cubic Ag4TeO4S [P213], Pb_Ag (3-fold site), substitution level 1/16 | r2SCAN | substitutional energy -0.13 eV
hexagonal YbAgBi [P63mc], As_Bi, substitution level 1/12 | MACE-MPA-0 (machine-learned potential) | substitutional energy -0.43 eV
Cu2ZnSiS4 [Pmn21], Ca substituting for Cu, 1 in 8 | PET-OMat-S (machine-learned potential) | substitutional energy -1.78 eV
tetragonal La3Sn4Bi [I4/mcm], Sb_Bi, substitution level 1/4 | PBEsol | substitutional energy -0.51 eV
NiAgCu2Al6 [P3m1], Mn substituting for Ni, 1 in 4 | BEEF-vdW (remark: doubtful: it includes the strain energy of another functional's geometry) | substitutional energy 0.41 eV
tetragonal ScRh2Ni [P4/mmm], Ir_Rh, substitution level 1/16 | PBEsol | substitutional energy 0.00 eV
cubic La2Zr2O7 [Fd-3m], Ge_O (next to 4 La), substitution level 1/28 | r2SCAN | substitutional energy 11.56 eV
monoclinic Pt2S2SeTe [Cm], Cr_Pt (next to 1 S, 2 Se and 3 Te), substitution level 1/12 | rVV10 | substitutional energy 0.11 eV